Simulation summary

KCaZnBr5 (space group C2/c) / r2SCAN+rVV10 / electric field gradient V_zz at K: 1.88 ×10²¹ V/m² / electric field gradient asymmetry η at the potassium nucleus: 0.32 / magnitude of e²qQ/h at the K site: 2.75 MHz / highest-frequency K NQR line: 1.40 MHz / electric field gradient V_zz at Ca: -2.59 ×10²¹ V/m² / electric field gradient asymmetry η at the calcium nucleus: 0.19
CsMgAlH6 (space group Imma) / DFT-r2SCAN / electric field gradient V_zz at Cs: 0.96 ×10²¹ V/m² / electric field gradient asymmetry η at the cesium nucleus: 0.20 / magnitude of e²qQ/h at the Cs site: 0.079 MHz / highest-frequency Cs NQR line: 0.017 MHz / electric field gradient V_zz at Mg: -1.31 ×10²¹ V/m² / electric field gradient asymmetry η at the magnesium nucleus: 0.10
Nb2Co2AlSb (space group I-42d) / DFT-r2SCAN / electric field gradient V_zz at Sb: 2.90 ×10²¹ V/m² / electric field gradient asymmetry η at the antimony nucleus: 0.00 / magnitude of e²qQ/h at the Sb site: 38.1 MHz / highest-frequency Sb NQR line: 11.4 MHz
W2FeB2 (space group P4/mbm) / DFT-r2SCAN / electric field gradient V_zz at W: -2.04 ×10²¹ V/m² / electric field gradient asymmetry η at the tungsten nucleus: 0.36 / electric field gradient V_zz at Fe: -1.10 ×10²¹ V/m² / electric field gradient asymmetry η at the iron nucleus: 0.00 / electric field gradient V_zz at B: -0.36 ×10²¹ V/m² / electric field gradient asymmetry η at the boron nucleus: 0.00
FeBPO4(OH)2 (space group P3221) / r2SCAN+U / electric field gradient V_zz at B: -0.31 ×10²¹ V/m² / electric field gradient asymmetry η at the boron nucleus: 0.81 / magnitude of e²qQ/h at the B site: 0.303 MHz / highest-frequency B NQR line: 0.167 MHz / electric field gradient V_zz at P: -2.31 ×10²¹ V/m² / electric field gradient asymmetry η at the phosphorus nucleus: 0.56
RbNaVTe3 (space group Cmcm) / r2SCAN+rVV10 / electric field gradient V_zz at Rb: -2.57 ×10²¹ V/m² / electric field gradient asymmetry η at the rubidium nucleus: 0.70 / magnitude of e²qQ/h at the Rb site: 8.30 MHz / highest-frequency Rb NQR line: 4.48 MHz / electric field gradient V_zz at Na: 0.46 ×10²¹ V/m² / electric field gradient asymmetry η at the sodium nucleus: 0.44
HoPdSn (space group P-62m) / DFT-r2SCAN / electric field gradient V_zz at Sn: 9.18 ×10²¹ V/m² / electric field gradient asymmetry η at the tin nucleus: 0.58
TiTa2S4 (space group C2/m) / DFT-r2SCAN / electric field gradient V_zz at Ti: -1.96 ×10²¹ V/m² / electric field gradient asymmetry η at the titanium nucleus: 0.17 / magnitude of e²qQ/h at the Ti site: 11.7 MHz / highest-frequency Ti NQR line: 2.50 MHz / electric field gradient V_zz at Ta: -5.69 ×10²¹ V/m² / electric field gradient asymmetry η at the tantalum nucleus: 0.50
ZnInGaO4 (space group Cmcm) / DFT-r2SCAN / electric field gradient V_zz at Zn: -6.51 ×10²¹ V/m² / electric field gradient asymmetry η at the zinc nucleus: 0.96 / magnitude of e²qQ/h at the Zn site: 19.2 MHz / highest-frequency Zn NQR line: 5.11 MHz / electric field gradient V_zz at In: -7.13 ×10²¹ V/m² / electric field gradient asymmetry η at the indium nucleus: 0.05
ZnCrSnS4 (space group Imma) / DFT-r2SCAN / electric field gradient V_zz at Zn: 1.57 ×10²¹ V/m² / electric field gradient asymmetry η at the zinc nucleus: 0.25 / magnitude of e²qQ/h at the Zn site: 4.63 MHz / highest-frequency Zn NQR line: 1.37 MHz / electric field gradient V_zz at Cr: -0.64 ×10²¹ V/m² / electric field gradient asymmetry η at the chromium nucleus: 0.98
CoRhGa2 (space group P4/mmm) / DFT-r2SCAN / electric field gradient V_zz at Co: 1.19 ×10²¹ V/m² / electric field gradient asymmetry η at the cobalt nucleus: 0.71 / magnitude of e²qQ/h at the Co site: 12.1 MHz / highest-frequency Co NQR line: 2.45 MHz / electric field gradient V_zz at Rh: -1.88 ×10²¹ V/m² / electric field gradient asymmetry η at the rhodium nucleus: 0.81
Sc2HfFe9 (space group R-3m) / DFT-r2SCAN / electric field gradient V_zz at Sc: 0.51 ×10²¹ V/m² / electric field gradient asymmetry η at the scandium nucleus: 0.00 / magnitude of e²qQ/h at the Sc site: 2.70 MHz / highest-frequency Sc NQR line: 0.578 MHz / electric field gradient V_zz at Hf: 19.1 ×10²¹ V/m² / electric field gradient asymmetry η at the hafnium nucleus: 0.00
K4ZnAs2 (space group R-3m) / r2SCAN+rVV10 / electric field gradient V_zz at Zn: -15.6 ×10²¹ V/m² / electric field gradient asymmetry η at the zinc nucleus: 0.00 / magnitude of e²qQ/h at the Zn site: 46.1 MHz / highest-frequency Zn NQR line: 13.8 MHz / electric field gradient V_zz at As: 6.10 ×10²¹ V/m² / electric field gradient asymmetry η at the arsenic nucleus: 0.00
Y2Co3Si (space group P63/mmc) / DFT-r2SCAN / electric field gradient V_zz at Si: 1.44 ×10²¹ V/m² / electric field gradient asymmetry η at the silicon nucleus: 0.00
KFeInH6 (space group P312) / DFT-r2SCAN / electric field gradient V_zz at In: 25.8 ×10²¹ V/m² / electric field gradient asymmetry η at the indium nucleus: 0.00 / magnitude of e²qQ/h at the In site: 481 MHz / highest-frequency In NQR line: 80.2 MHz / electric field gradient V_zz at H: 1.06 ×10²¹ V/m² / electric field gradient asymmetry η at the hydrogen nucleus: 0.39
Y2RhBi (space group P21/m) / r2SCAN+rVV10 / electric field gradient V_zz at Rh: 12.5 ×10²¹ V/m² / electric field gradient asymmetry η at the rhodium nucleus: 0.50 / electric field gradient V_zz at Bi: -8.16 ×10²¹ V/m² / electric field gradient asymmetry η at the bismuth nucleus: 0.39 / magnitude of e²qQ/h at the Bi site: 83.2 MHz / highest-frequency Bi NQR line: 13.7 MHz